DFT results

rutile TiO2 with 1 Zn for Ti and 1 O vacancy in 16 formula units, lowest arrangement found, stress-free, space group Cm, the ideal rutile cell's axes a ≤ b / DFT (PBEsol) (remark: not checked against measurements; the cell is polar, so this may be a frozen ferroelectric's response; undoped rutile TiO2 comes out much too soft; includes local shifts around the defects) / ionic polarization from formal charges 13.2 μC/cm²
gaseous SiF3(dmae), name: (2-dimethylaminoethoxy)trifluorosilane / ωB97M-V//ωB97X-D3(BJ) / N 2p share of the orbital emptied by vertical ionization 50 % / H 1s share of the orbital emptied by vertical ionization 16 % / O 2p share of the orbital emptied by vertical ionization 13 % / C 2p share of the orbital emptied by vertical ionization 8 % / F 2p share of the orbital emptied by vertical ionization 6 % / root-mean-square radius of the orbital emptied by vertical ionization 1.8 Å
gas-phase ion-pair formation e⁻ + RuCpH(CO) → RuCp(CO)⁺ + H⁻ + e⁻ / r2SCAN-D4//ωB97X-D3(BJ) (remark: not checked against measurements) / thermochemical threshold energy at 0 K 8.89 eV
free-standing (010) slab of monoclinic (P21/c) Hf0.5Zr0.5O2 with 6 cation layers, cations ordered in alternating Hf and Zr planes, 2 HF per surface, in-plane cell area 27 Å² / HSE06 on r2SCAN+rVV10 geometries (remark: not checked against measurements; sensitive to the arrangement of H; the k-mesh can miss a band edge) / electron affinity (from the bulk band edge, mean of both faces) 3.01 eV